crystal & space group & functional & result \\
\hline
rhombohedral MgBe$_4$CN$_2$ & R-3m & r2SCAN meta-GGA & mass density 2.86 g/cc; decomposition energy (negative if stable) 13 meV atom⁻¹; cohesive energy (E$_{coh}$) 5.12 eV/atom \\
MnSnF4 & I41md & PBE+U & mass density 4.16 g/cc \\